{"compound": "m-O2Zr", "system": "substitutional Cl on the O site adjacent to substitutional Ta on the Zr site, charge -1, spin 1/2, on the O site with 3 Zr at a mean 2.09 Å, about C1 symmetry, nucleus: Zr with 6 O at 2.03 to 2.26 Å and 1 Cl at 2.60 Å, 3.64 Å from the atom with the most spin", "method": "DD-PBE0 on HSE06 geometries", "remark": "hardly checked against measurements for such a metal; this charge is never the stable one; the isotropic part is numerically unsure by about 3 MHz; the isotropic part lacks core polarization", "isotropic component of the ⁹¹Zr hyperfine tensor [MHz]": -14.0}
{"compound": "ordered Hf0.5Zr0.5O2", "space_group": "Pc", "system": "substitutional N on the O site adjacent to substitutional Sr on the Hf site, polar orthorhombic phase, Hf and Zr in alternate (001) planes, charge +2, spin 1/2, on the O site with 2 Hf and 1 Zr at a mean 2.11 Å, about C1 symmetry, nucleus: Zr with 6 O at 1.99 to 2.48 Å and 1 N at 2.23 Å, 2.23 Å from the atom with the most spin", "method": "PBEsol on HSE06 geometries", "remark": "the isotropic part is numerically unsure by about 3 MHz; the isotropic part lacks core polarization", "isotropic component of the ⁹¹Zr hyperfine tensor [MHz]": -17.8}